Computed values

Task: estimate the rev-vdW-DF2 result for the band of the bend of GeH bonded to Ge and two Si (4 modes per cell) at the reacting site before the step H* + H* → H2(g) (at the two atoms of one dimer (Ge-H and Ge-H)) on otherwise clean Si(001)-(2×1) surface (2.4 nm² cell) (remark: not checked against measurements).
Answer: out-of-plane IR intensity per cell 0.1 km/mol

Q: What does PBEsol give for the band of the bend of OH bonded to Hf (one mode per cell) at the reacting site after the step Hf-O-H* + ZnEt2 → Hf-O-ZnEt* + C2H6 (earlier: HfCl4 binds at O-H and loses Cl as HCl, then H2O replaces the grafted group's Cl with OH, releasing HCl (three times)) on hydroxylated (101) face of α-cristobalite SiO₂ with 4.9 OH nm⁻² present as single silanols (1.6 nm² cell) (remark: not checked against measurements; another conformer than in r2SCAN+rVV10; the product may have lower forms; less sure, as it couples to atoms that were held)?
A: The out-of-plane IR intensity per cell is 13 km/mol.

Q: What does rev-vdW-DF2 give for the band of the N-C stretch of CH3 bonded to N (mixed with the N-C stretch of CH2 bonded to C and N; the higher in wavenumber of 2 such; one mode per cell) at the reacting site after the step Hf(NEtMe)4 → Hf(NEtMe)3* + NEtMe* on bare β-Si3N4(0001) (1.5 nm² cell) (remark: not checked against measurements; the product may have lower forms)?
A: The out-of-plane IR intensity per cell is 17 km/mol.